Calculated properties

Calculations on Mn3Sn(PO4)6 in P1 with r2SCAN+U yield an elastic stiffness C11 of 125 GPa, an elastic stiffness C12 of 19.1 GPa, an elastic stiffness C13 of 48.2 GPa, an elastic stiffness C22 of 131 GPa, an elastic stiffness C23 of 52.4 GPa and an elastic stiffness C33 of 103 GPa.